Calculated properties

Within ωB97X-D3(BJ), gaseous VH⁻ (quartet, anion of: vanadium monohydride) is found to have a V–H distance of 1.776 angstrom.
Within r²SCAN+rVV10, a Ruddlesden-Popper Sr4Ti3O10 supercell (2 f.u.) in which Ca replaces 4 of the Sr atoms (lowest arrangement found, stress-free, space group Aea2, the ideal Ruddlesden-Popper cell's axes a ≤ b) (remark: this method missed its lab check; the Ruddlesden-Popper cell can't hold tilts that may lower it; the cell is polar, so this may be a frozen ferroelectric's response) is found to have an a-axis soft-mode frequency of 101 cm^-1, a soft-mode frequency along the b axis of 101 cm^-1, a frequency of the soft mode polarized along c of 193 cm^-1, a soft-mode dielectric strength normalised to the sum over all polar phonons (E ∥ a) of 0.40, a relative weight of the soft mode in the phonon part of the permittivity (E ∥ b) of 0.40 and a soft-mode fraction of the ionic dielectric tensor component ε_ion,cc of 0.29.